Simulation summary

crystal, space group, experiment, method, result
Rb2NaCu2Br6, "C2/m, No. 12", -, hybrid DFT (HSE06), theoretical gap of one spin 4.32 eV
Li3Sc2PuS6, "C2/m, No. 12", -, DFT (r2SCAN), electron density of states mass 16 m_e; effective density of conduction states at 300 K 1.6e+21 per cm³; distance to the next conduction band of its spin 0.00 eV; hole density of states mass 21 m_e; effective density of valence states at 300 K 2.4e+21 per cm³; distance to the next valence band of its spin 0.11 eV
CaPtAuAl2, "P4/nmm, No. 129", -, DFT (r2SCAN), states at the Fermi level per eV per atom of its element (Ca 3d) 0.53; states at the Fermi level per eV per atom of its element (Pt 5d) 0.26; states at the Fermi level per eV per atom of its element (Au 5d) 0.10; states at the Fermi level per eV per atom of its element (Al 3p) 0.61
Mn, Cmcm, "Mn (γ): ordered moment 2.4 μB (for Mn, antiferromagnetic)", DFT (r2SCAN), largest spin moment within a sphere 3.84 μB